{"compound": "the gas-phase ion-pair formation e⁻ + FeBr(CO)3 → FeBr(CO)2⁻ + CO⁺ + e⁻", "method": "ωB97M-V//ωB97X-D3(BJ)", "remark": "not checked against measurements; the double hybrid and the other functionals disagree; a ground state's spin is unsure; spin-contaminated", "thermochemical threshold energy at 0 K [eV]": 12.90}
{"compound": "wet-etch step in which NH3 in water breaks the Si-O bond of the SiO2 cluster model Si(OSiH3)2(OH)-OSiH3", "system": "microsolvated by 3 extra waters, 1 mol/L etchant, associative route", "method": "LC-ωPBE-D3(BJ)/SMD//B3LYP-D4", "remark": "this method missed its lab check", "Gibbs energy of the third intermediate relative to the separated reactants (adduct, 25 °C) [kJ/mol]": 93.1, "Gibbs energy of the fourth intermediate relative to the separated reactants (adduct, 25 °C) [kJ/mol]": 94.1, "Gibbs energy of the fourth transition state relative to the separated reactants (Si-O breaks, 25 °C) [kJ/mol]": 96.3, "Gibbs energy of the product complex relative to the separated reactants (25 °C) [kJ/mol]": 53.9}
{"compound": "amorphous In-Ga-Zn oxide (In:Ga:Zn = 5:1:3)", "system": "Zn atom (bonded to 4 O; 3.96 Å from the defect) at an O vacancy holding one H (charge -1; as H on metal; the missing O was bonded to 2 In, 1 Ga and 1 Zn; nearest metals In at 1.8 Å, In at 1.9 Å, In at 2.7 Å, In at 3.3 Å and Ga at 3.6 Å)", "method": "LAK on r2SCAN geometries", "remark": "such values missed their lab check; a learned potential made the glass; it may ionize in a larger cell; metals trap two of the electrons, and in HSE06 such forms are almost never as stable as charge +1", "quadrupole coupling C_Q of ⁶⁷Zn [MHz]": 13.4}
{"compound": "Sc-substituted TiO2 in the brookite phase (2 Sc replacing Ti, 1 O vacancy, 16-f.u. cell)", "system": "stress-free, lowest-energy arrangement identified", "method": "GGA-PBEsol", "remark": "the same calculation in r2SCAN+rVV10 missed its lab check; the rutile cell can't hold a distortion that may lower it; these methods wrongly put other TiO2 phases below rutile; the brookite cell's phonons weren't tested", "energy relative to the rutile phase [meV per formula unit]": -42.3}
{"compound": "gas-phase reaction Al(CH3)2Br → Al(CH3)2 + Br", "method": "ωB97M(2)//PBE0-D3(BJ)", "remark": "not checked against measurements", "reaction enthalpy at 298 K [kJ/mol]": 446.9}
{"compound": "monoclinic (P21/c) HfO2 with Ca on 3.12% of the cation sites and compensating vacancies on 1.56% of the O sites", "system": "clamped to the polar phase's (001) plane at -1% biaxial strain, in its own lowest orientation, one quasi-random Hf31CaO63 cell", "method": "r2SCAN+rVV10", "remark": "not checked against measurements", "mean static permittivity (at fixed strain)": 16.6, "static permittivity normal to the film (at fixed strain, with its long axis along the film's normal and its twofold axis in the film's plane)": 14.4, "mean optical permittivity": 4.55, "lowest principal static permittivity (at fixed strain)": 14.0, "middle principal static permittivity (at fixed strain)": 17.7, "highest principal static permittivity (at fixed strain)": 18.3}
{"compound": "surface reaction CF3C(O)CC(CF3)O_ads → CF2C(O)CC(CF3)O_ads + F_ads on single-crystal Ir(211)", "method": "optB88-vdW//rev-vdW-DF2", "remark": "not checked against measurements", "reaction energy (each species adsorbed separately) [eV]": -0.35}
{"compound": "gas-phase dissociative ionization e⁻ + GeH3(NHMe) → GeH3⁺ + NHMe + 2 e⁻", "method": "CCSD(T)//ωB97X-D3(BJ)", "remark": "not checked against measurements", "thermochemical threshold energy at 0 K [eV]": 11.28}
{"compound": "a C dangling bond (backed by three C, a C on a Si site of the top layer) near the interface of SiO2 on the polar faces of 4H-SiC (model 4)", "system": "1.1 Å into the 4H-SiC from interface 1, the Si face, (0001), of 4H-SiC against SiO2", "method": "HSE06", "remark": "one site in one model; one charge is only metastable; this method failed its lab check", "vertical level above valence band of 4H-SiC (charge 0 to -1) [eV]": 3.56, "relaxation energy after the vertical transition (charge 0 to -1) [eV]": 0.21, "vertical level above valence band of 4H-SiC (charge -1 to 0) [eV]": 3.09, "relaxation energy after the vertical transition (charge -1 to 0) [eV]": 0.27, "mass-weighted displacement ΔQ between the charge states (0/-1) [amu^½ Å]": 0.8}
{"compound": "gaseous SrO", "system": "name: strontium monoxide", "method": "binary-encounter-Bethe (BEB) theory on Hartree-Fock orbitals with an ωB97M-V threshold", "remark": "not checked against measurements", "peak total electron-impact ionization cross section [Å²]": 9.18, "electron energy at the peak of the ionization cross section [eV]": 52}
{"compound": "β-silicon nitride", "system": "complex of Si on the N site and an interstitial H atom, charge +1, spin 1/2, on the N site with 3 Si at a mean 1.74 Å, about Cs symmetry, nucleus: N with 3 Si at 1.68 to 1.73 Å, 3.12 Å from the atom with the most spin", "method": "DD-PBE0 on HSE06 geometries", "remark": "this charge is never the stable one", "isotropic ¹⁴N hyperfine coupling a [MHz]": 14.9, "axial ¹⁴N hyperfine coupling b (A∥ = a + 2b) [MHz]": 2.14, "quadrupole coupling eQVzz/h of ¹⁴N [MHz]": -2.01, "net spin on the atom (in its Voronoi cell) [electrons]": 0.047}
{"compound": "substitutional chlorine impurity (Cl_O) in amorphous In-Ga-Zn-O of composition In:Ga:Zn = 2:1:2", "system": "O site originally coordinated by Zn (1.98 Å) and two In (2.08, 2.09 Å), EF at the CBM, referenced to ½Cl2 and ½O2", "method": "DD-PBE0", "remark": "a learned potential made the glass; not checked against measurements; one site in one model", "formation energy (charge +1) [eV]": 1.55}
{"compound": "bulk solid HfF4", "space_group": "C2/c", "system": "etch reaction HfF4(s) + 2 pyridine(g) → HfF4(py)2(g) (py = pyridine)", "method": "HSE06-D3(BJ)//r2SCAN+rVV10", "remark": "only r2SCAN+rVV10 has a lab check's verdict", "overall reaction energy per atom removed [eV]": 0.26}
{"compound": "wurtzite Al0.67Sc0.33N with B on 16.7% of the cation sites", "system": "(0001) film at -1% biaxial strain, one quasi-random Al24Sc16B8N48 cell", "method": "r2SCAN+rVV10", "effective coordination number of N": 2.8, "mean bond length of N [Å]": 1.777}
{"compound": "gaseous SnHF⁺", "system": "doublet, cation of: fluorohydridotin", "method": "ωB97X-D3(BJ)", "zero-point energy [eV]": 0.159}
{"compound": "adsorbed gold cluster of 4 atoms on the clean Ti-terminated TiN(111) surface", "system": "most stable isomer lying flat on the surface", "method": "GGA-PBEsol", "remark": "the slab's magnetism may be an artefact", "shortest Au-Au distance within the cluster [Å]": 2.94, "shortest distance to a surface Ti atom [Å]": 2.58, "net Bader charge on the cluster [e]": -3.07, "net Hirshfeld spin moment on the cluster [μB]": 0.0, "adhesion energy against the free cluster frozen in this shape (positive if bound) [eV]": 13.76}
{"compound": "the gas-phase oxidative addition Ir(EtCp) + SiH2Cl2 → IrH(SiHCl2)(EtCp)", "method": "r2SCAN-D4//ωB97X-D3(BJ)", "remark": "the same calculation in ωB97M-V missed its lab check on transition metals' reaction enthalpies; strong spin-orbit coupling is left out", "reaction enthalpy at 298 K [kJ/mol]": -360.6}
{"compound": "aqueous conversion of [Hf(SO3)(OH)2(H2O)3] (pentagonal bipyramidal, singlet, ligand bound by 2 O) to [Hf(SO3)(OH)2(H2O)2] (octahedral, singlet, ligand bound by 2 O)", "system": "balanced by liquid water; ligand, in any protonation state: sulfite", "method": "LC-ωPBE-D3(BJ)/SMD//B3LYP-D4 with no outer waters", "remark": "not checked against measurements", "standard Gibbs energy change at 25 °C [kJ/mol]": -7.0}
{"compound": "aluminum nitride", "space_group": "P63mc, No. 186", "system": "periodically ordered alloy containing 1 Ge_Al per 8 Al lattice sites, wurtzite-type, uncharged Al7GeN8 cell in space group P3m1, under pure shear stress along [-12-10] on (10-10), remaining stresses relaxed", "method": "r²SCAN", "remark": "not checked against measurements; run without spin, though a magnetic state lies lower at the highest stress; earlier instabilities weren't tested", "ideal shear strength (first peak of the true stress) [GPa]": 17.9, "engineering shear strain at the peak stress [%]": 24.5, "change in the ideal shear strength from the pure host's [%]": -10.0}
{"compound": "oxygen vacancy (V_O) in a-In2O3", "system": "180-atom cell, configuration 2, Fermi energy at the conduction band edge, ½O2 reference", "method": "HSE06 (relaxed in HSE06)", "remark": "a learned potential made the glass; not checked against measurements", "formation energy at the most stable site (charge +2) [eV]": 1.05, "formation energy at the most stable site (charge 0) [eV]": 2.21}
{"compound": "the gas-phase reaction Ir(EtCp)(CO)2 + NH3 → Ir(NH2)(CO)2 + EtCpH", "method": "ωB97M-V//PBE0-D3(BJ)", "remark": "not checked against measurements; the saddle lies below the separated products; the barrier from the reactants' complex may be much higher", "activation enthalpy at 298 K (one step, from separated reactants) [kJ/mol]": 127.9, "Gibbs energy of activation at 298 K and 1 bar (one step, from separated reactants) [kJ/mol]": 175, "Gibbs energy of activation at 500 K and 1 bar (one step, from separated reactants) [kJ/mol]": 208, "Gibbs energy of activation at 700 K and 1 bar (one step, from separated reactants) [kJ/mol]": 241}
{"compound": "gaseous BMe", "method": "ωB97M-V//PBE0-D3(BJ)", "ground-state spin multiplicity": 1}
{"compound": "ScAl7N8", "space_group": "Cm", "system": "B on N's site, an ordered alloy, on the 2a site with 4 Al neighbours at a mean 1.94 Å", "method": "HSE06", "zero phonon line (electron capture at charge 0) [eV]": 2.70, "relaxation energy (electron capture at charge 0) [eV]": 0.85, "mean phonon energy (electron capture at charge 0) [meV]": 72, "lower bound on the Huang Rhys factor (electron capture at charge 0)": 11.8, "classical barrier to nonradiative capture (electron capture at charge 0) [eV]": 1.02, "emission peak if radiative (electron capture at charge 0) [eV]": 1.86}
{"compound": "gas-phase reaction MoEt5 → MoHEt4 + C2H4", "method": "transition-state theory on ωB97M(2)//PBE0-D3(BJ)", "remark": "not checked against measurements", "log10 of the high-pressure rate constant in s⁻¹ (200 °C)": 2.3, "log10 of the high-pressure rate constant in s⁻¹ (300 °C)": 4.2, "log10 of the high-pressure rate constant in s⁻¹ (400 °C)": 5.6}
{"compound": "a-In–Ga–Zn–O with cation ratio In:Ga:Zn = 4:2:3", "system": "O atom (bonded to 2 Ga and 1 Zn; to 1 In, 1 Ga and 1 Zn without the defect; 3.33 Å from the defect) at an O vacancy (charge +2; the missing O was bonded to 2 In, 1 Ga and 1 Zn; nearest metals Zn at 1.8 Å, Ga at 2.5 Å, In at 2.6 Å, In at 2.7 Å and Zn at 3.5 Å)", "method": "r²SCAN", "remark": "not checked against measurements; a learned potential made the glass; the structure isn't a minimum in HSE06; without the cell's charged background, about 0.2 eV higher per unit of positive charge; with the core hole its sign may differ", "initial-state O 1s binding-energy shift (relative to its element's mean in the defect-free film) [eV]": -0.26, "initial-state O 1s binding-energy shift (relative to the same atom without the defect) [eV]": 0.02}
{"compound": "GaN(0001), with three F for every four top Ga atoms", "system": "reaction Ga(CH3)* + F* + Al(CH3)3(g) → Ga(CH3)2* + AlF(CH3)2(g) at a top Ga atom (originally bonded to 3 N and 3 F), A = 1.40 nm² per surface cell", "method": "RPBE//r2SCAN+rVV10", "remark": "not checked against measurements; a state may be metastable; the polar slab has an unscreened field", "reaction energy of the ligand's uptake [eV]": 0.90}
{"compound": "H on O's site in a stack of orthorhombic Hf0.5Zr0.5O2 between W(001) electrodes with 6.0 more O per nm²", "system": "site coordinated to 1 W and 2 Zr, 1.2 Å from the electrode's surface plane at interface 1, 7.5×10¹³ cm⁻²", "method": "r²SCAN", "remark": "one site in one model; the defect moves or rebonds away from this site; includes another atom's leaving its site; includes a wider rearrangement of the stack; not checked against measurements", "formation energy at the electrode's Fermi level (against H2 molecules and O2 molecules) [eV]": 3.54}
{"compound": "acid ionization [AuCl(H2O)](aq) ⇌ H⁺(aq) + [AuCl(OH)]⁻(aq)", "method": "DLPNO-CCSD(T)/CBS//B3LYP-D4 plus ωB97M-V/SMD solvation with no outer waters and a literature proton hydration energy", "remark": "the same calculation in ωB97M-V/SMD missed its lab check; the method's mean absolute error on like measurements is 4.4 log units", "pKa at 25 °C": 6.9}
{"compound": "alpha-Al11La3", "system": "relaxed using the r2SCAN functional, a the shortest axis and c the longest", "method": "HSE06", "ballistic conductance per area (across the (001) plane) [×10¹⁵ S/m²]": 0.288, "ballistic conductance per area (across the (100) plane) [×10¹⁵ S/m²]": 0.275, "ballistic conductance per area (across the (010) plane) [×10¹⁵ S/m²]": 0.292, "ballistic conductance per area (across the (110) plane) [×10¹⁵ S/m²]": 0.281, "ballistic conductance per area (across the (101) plane) [×10¹⁵ S/m²]": 0.277, "ballistic conductance per area (across the (011) plane) [×10¹⁵ S/m²]": 0.297}
{"compound": "polar o-Hf0.5Zr0.5O2 co-doped with cation-site La (6.25%) and anion-site F (3.12%)", "system": "stress-free, Hf15Zr15La2O62F2 SQS supercell, one configuration", "method": "r²SCAN", "remark": "not checked against measurements", "lattice constant a [Å]": 5.308, "lattice constant b [Å]": 5.094, "lattice constant c [Å]": 5.126}
{"compound": "reaction Ru(dmbd)(CO)3(g) + 17/2 O2(g) → Ru(s) + 6 CO2(g) + 3 CO(g) + 5 H2O(g)", "system": "dmbd: 2,3-dimethylbutadiene", "method": "RPBE//rev-vdW-DF2", "remark": "this method missed its lab check, putting depositions too far uphill", "electronic reaction energy [eV]": -32.06, "reaction free energy with each gas at 1 bar (200 °C) [eV]": -34.90, "reaction free energy with each gas at 1 bar (300 °C) [eV]": -35.50, "reaction free energy with each gas at 1 bar (400 °C) [eV]": -36.09}
{"compound": "electron-impact cracking of AlH(CF3) gas to Al(CF3)⁺ + H + 2e⁻", "method": "ωB97M-V//ωB97X-D3(BJ)", "remark": "not checked against measurements", "thermochemical threshold energy at 0 K [eV]": 10.33}